{"compound": "NiS3O9", "space_group": "#9", "system": "(010) surface", "method": "r2SCAN+U", "surface energy γ [J/m^2]": 0.37}